Calculated properties

With RPBE, we obtain for interstitially dissolved C at the 53° asymmetric (12 -10 -2 3)/(-4 -6 10 13) grain boundary of hcp Ru (site at rank 90 of 123 in descending stability according to a machine-learned interatomic potential, solute atoms per area 0.77 nm⁻²) (remark: not checked against measurements) an impurity segregation energy from the most stable site in the ruthenium bulk (negative if the impurity is bound) of -0.14 eV.